Simulation summary

1. VSn$_2$Se$_4$Te$_2$ (C2/m, monoclinic): LDA (remark: not the ground state; doubtful: it includes the strain energy of another functional's geometry) formation energy -0.3 eV/atom